DFT results

Al$_{4}$Ga$_{2}$InSc$_{3}$P$_{10}$ (space group #5)
functional: PET-MAD-S 1.6 (machine-learned potential)
enthalpy of formation: -0.8 eV atom⁻¹

PbZnLa (space group #186)
functional: HSE06
remark: doubtful: it includes the strain energy of another functional's geometry
enthalpy of formation: -0.6 eV atom⁻¹

NiFe$_{6}$Ge (space group #123)
functional: r²SCAN
remark: doubtful: it includes the strain energy of another functional's geometry
enthalpy of formation: 0.0 eV atom⁻¹

UZn2P2O10 (space group C2/m)
functional: r²SCAN
enthalpy of formation: -2.5 eV atom⁻¹

ZrSn2S6 (space group P-31c)
functional: r2SCAN+rVV10
remark: doubtful: it includes the strain energy of another functional's geometry
enthalpy of formation: -0.9 eV atom⁻¹

ordered Ga$_{0.625}$Al$_{0.375}$As (space group #160), ordering with R3m symmetry, 12% of pairs unlike
functional: HSE06
enthalpy of formation: -0.5 eV atom⁻¹

Pt$_{4}$SSe$_{6}$Te (space group #156)
functional: r2SCAN+D3(BJ)
enthalpy of formation: -0.4 eV atom⁻¹

SrMg2Ti2O7 (space group Cm), Cm order with 50% unlike pairs
functional: HSE06
enthalpy of formation: -3.0 eV atom⁻¹

UPdZn4 (space group F-43m, No. 216)
functional: SevenNet-l3i5 (machine-learned potential)
enthalpy of formation: -0.1 eV atom⁻¹

Au2CdSiSe3Te (space group Cm)
functional: MACE-MPA-0 (machine-learned potential)
enthalpy of formation: -0.2 eV atom⁻¹

wurtzite MgS (space group #186)
functional: optB86b-vdW
enthalpy of formation: -1.6 eV atom⁻¹
experiment: MgS (niningerite, Fm-3m): formation enthalpy -348 kJ/mol (298.15 K)

MgLi2SiS2Se2 (space group Pm), Pm order with 58% unlike pairs
functional: r²SCAN
remark: doubtful: it includes the strain energy of another functional's geometry
enthalpy of formation: -1.2 eV atom⁻¹

ordered AlSb$_{0.6}$As$_{0.4}$ (space group #5)
functional: r²SCAN
enthalpy of formation: -0.4 eV atom⁻¹

Hf4MoN4 (space group I4/m)
functional: r²SCAN
enthalpy of formation: -1.6 eV atom⁻¹

InPbAsSe (space group #160)
functional: SevenNet-0 (machine-learned potential)
enthalpy of formation: -0.3 eV atom⁻¹

LiAu4 (space group Immm)
functional: r2SCAN+rVV10
enthalpy of formation: -0.2 eV atom⁻¹

Al6AsSb5 (space group Pmm2)
functional: r²SCAN
enthalpy of formation: -0.3 eV atom⁻¹

ZnCo$_{2}$Sc$_{2}$ (space group #71)
functional: LDA
remark: doubtful: it includes the strain energy of another functional's geometry
enthalpy of formation: -0.4 eV atom⁻¹

Pb$_{2}$ZnBa (space group #139)
functional: LDA
remark: doubtful: it includes the strain energy of another functional's geometry
enthalpy of formation: -0.3 eV atom⁻¹

V$_{2}$FeS$_{6}$ (space group #12)
functional: PET-OMat-S (machine-learned potential)
remark: doubtful: it includes the strain energy of another functional's geometry
enthalpy of formation: -0.7 eV atom⁻¹

Ga$_{4}$Ta$_{3}$ (space group #71)
functional: r²SCAN
enthalpy of formation: -0.1 eV atom⁻¹

GaAgTe$_{2}$ (space group #140)
functional: r²SCAN
enthalpy of formation: -0.1 eV atom⁻¹
experiment: GaAgTe2 (I-42d): formation enthalpy -119.6 kJ/mol (298 K, EMF)

Bi$_{2}$RuNaO$_{6}$ (space group #146)
functional: r²SCAN
remark: doubtful: it includes the strain energy of another functional's geometry
enthalpy of formation: -1.3 eV atom⁻¹

BiIn$_{3}$Te$_{2}$ (space group #139)
functional: HSE06
remark: doubtful: it includes the strain energy of another functional's geometry
enthalpy of formation: -0.2 eV atom⁻¹

In$_{2}$Cu$_{3}$Sb (space group #38)
functional: LDA
remark: doubtful: it includes the strain energy of another functional's geometry
enthalpy of formation: 0.2 eV atom⁻¹

PdP$_{2}$F$_{12}$ (space group #2)
functional: r2SCAN+rVV10
enthalpy of formation: -2.5 eV atom⁻¹

VMo$_{4}$N$_{4}$ (space group #87)
functional: PBEsol
enthalpy of formation: -0.5 eV atom⁻¹

Au$_{2}$Pd$_{7}$ (space group #162)
functional: RPA@r2SCAN
remark: doubtful: it includes the strain energy of another functional's geometry
enthalpy of formation: 0.0 eV atom⁻¹

V$_{2}$C (space group #164)
functional: PET-MAD-S 1.6 (machine-learned potential)
enthalpy of formation: -0.6 eV atom⁻¹
experiment: V2C (β, hexagonal, P63/mmc): formation enthalpy -147.4 kJ/mol (298 K)

Y$_{4}$CPb$_{2}$ (space group #139)
functional: PBEsol
enthalpy of formation: -0.6 eV atom⁻¹

HfPd8 (space group I4/mmm)
functional: HSE06
enthalpy of formation: -0.6 eV atom⁻¹

Ni$_{2}$CuIO$_{6}$ (space group #146)
functional: PBEsol
remark: doubtful
enthalpy of formation: -0.5 eV atom⁻¹